Q: What does r²SCAN give for EuGaGe (#194)?
A: The mean Bader basin volume (Eu) is 20.9 Å³, the mean Bader basin volume (Ga) is 21.1 Å³ and the mean Bader basin volume (Ge) is 27.3 Å³.

Task: estimate the r²SCAN result for Mg14AlBi (Amm2).
Answer: mean Bader basin volume (Mg) 16.4 Å³, mean Bader basin volume (Al) 47.8 Å³ and mean Bader basin volume (Bi) 47.6 Å³

Q: What does r²SCAN give for CsPO$_2$S (#14)?
A: The mean Bader basin volume (Cs) is 38.8 Å³, the mean Bader basin volume (P) is 4.7 Å³, the mean Bader basin volume (O) is 17.8 Å³ and the mean Bader basin volume (S) is 38.2 Å³.

Task: estimate the r2SCAN+rVV10 result for CuAu-ordered InGaSb$_2$ (#115).
Answer: mean Bader basin volume (In) 27.0 Å³, mean Bader basin volume (Ga) 21.2 Å³ and mean Bader basin volume (Sb) 38.9 Å³

Q: What does r²SCAN give for MgPdPt$_3$ (#11)?
A: The mean Bader basin volume (Mg) is 5.0 Å³, the mean Bader basin volume (Pd) is 16.4 Å³ and the mean Bader basin volume (Pt) is 18.3 Å³.

Q: What does r²SCAN give for Ta$_6$PtAl (#200)?
A: The mean Bader basin volume (Ta) is 17.0 Å³, the mean Bader basin volume (Pt) is 22.9 Å³ and the mean Bader basin volume (Al) is 13.0 Å³.

Task: estimate the r2SCAN+U result for Sr$_3$Mn$_2$PuO$_9$ (#164).
Answer: mean Bader basin volume (Sr) 16.2 Å³, mean Bader basin volume (Mn) 6.7 Å³, mean Bader basin volume (Pu) 14.7 Å³ and mean Bader basin volume (O) 12.7 Å³

Task: estimate the r²SCAN result for Y$_5$ON$_4$ (#71).
Answer: mean Bader basin volume (Y) 13.2 Å³, mean Bader basin volume (O) 14.3 Å³ and mean Bader basin volume (N) 16.1 Å³

Q: What does r²SCAN give for Y2IrSn (P21/m)?
A: The mean Bader basin volume (Y) is 16.7 Å³, the mean Bader basin volume (Ir) is 32.1 Å³ and the mean Bader basin volume (Sn) is 34.4 Å³.

Task: estimate the r2SCAN+rVV10 result for Y$_4$BiAs$_3$ (#194).
Answer: mean Bader basin volume (Y) 16.0 Å³, mean Bader basin volume (Bi) 41.9 Å³ and mean Bader basin volume (As) 34.1 Å³

Task: estimate the r²SCAN result for Mg$_2$PtAl$_3$ (#194).
Answer: mean Bader basin volume (Mg) 6.3 Å³, mean Bader basin volume (Pt) 40.9 Å³ and mean Bader basin volume (Al) 16.0 Å³

Q: What does r²SCAN give for Hf$_3$Zr$_3$CoAs$_2$ (#189)?
A: The mean Bader basin volume (Hf) is 17.1 Å³, the mean Bader basin volume (Zr) is 16.8 Å³, the mean Bader basin volume (Co) is 20.3 Å³ and the mean Bader basin volume (As) is 24.6 Å³.

Q: What does r2SCAN+rVV10 give for Ba3FeS5 (Pnma)?
A: The mean Bader basin volume (Ba) is 26.1 Å³, the mean Bader basin volume (Fe) is 10.9 Å³ and the mean Bader basin volume (S) is 30.3 Å³.

Q: What does r2SCAN+rVV10 give for C$_5$H$_8$BrIN$_2$OS (#2)?
A: The mean Bader basin volume (Br) is 39.5 Å³.

Q: What does r²SCAN give for Cs$_2$Th(NO$_3$)$_6$ (#14)?
A: The mean Bader basin volume (Cs) is 36.5 Å³, the mean Bader basin volume (Th) is 16.3 Å³, the mean Bader basin volume (N) is 5.8 Å³ and the mean Bader basin volume (O) is 15.4 Å³.

Task: estimate the r2SCAN+U result for ScIn$_2$VO$_6$ (#146).
Answer: mean Bader basin volume (Sc) 8.4 Å³, mean Bader basin volume (In) 12.1 Å³, mean Bader basin volume (V) 8.1 Å³ and mean Bader basin volume (O) 12.9 Å³

Q: What does r²SCAN give for Cd$_2$InPaO$_6$ (#146)?
A: The mean Bader basin volume (Cd) is 15.2 Å³, the mean Bader basin volume (In) is 11.7 Å³, the mean Bader basin volume (Pa) is 15.6 Å³ and the mean Bader basin volume (O) is 13.6 Å³.

Task: estimate the r2SCAN+rVV10 result for C$_{15}$H$_{20}$O$_3$ (#2).
Answer: mean Bader basin volume (C) 8.9 Å³, mean Bader basin volume (H) 6.1 Å³ and mean Bader basin volume (O) 15.3 Å³

Task: estimate the r²SCAN result for Fe2Rh6Ir (C2/m).
Answer: mean Bader basin volume (Fe) 10.2 Å³, mean Bader basin volume (Rh) 14.4 Å³ and mean Bader basin volume (Ir) 15.1 Å³

Q: What does r2SCAN+rVV10 give for BiCrS$_2$ (#11)?
A: The mean Bader basin volume (Bi) is 30.3 Å³, the mean Bader basin volume (Cr) is 9.4 Å³ and the mean Bader basin volume (S) is 23.2 Å³.

Q: What does r²SCAN give for Y2Pt2In (Cmmm)?
A: The mean Bader basin volume (Y) is 15.7 Å³, the mean Bader basin volume (Pt) is 25.7 Å³ and the mean Bader basin volume (In) is 30.9 Å³.

Q: What does r2SCAN+rVV10 give for KGdGeS$_4$ (#4)?
A: The mean Bader basin volume (K) is 21.6 Å³, the mean Bader basin volume (Gd) is 16.8 Å³, the mean Bader basin volume (Ge) is 12.1 Å³ and the mean Bader basin volume (S) is 31.3 Å³.

Task: estimate the r²SCAN result for WCr$_3$B$_2$ (#42).
Answer: mean Bader basin volume (W) 14.2 Å³, mean Bader basin volume (Cr) 9.7 Å³ and mean Bader basin volume (B) 9.0 Å³

Task: estimate the r²SCAN result for Ba$_4$SrCa$_{15}$ (#123).
Answer: mean Bader basin volume (Ba) 42.7 Å³, mean Bader basin volume (Sr) 32.1 Å³ and mean Bader basin volume (Ca) 50.6 Å³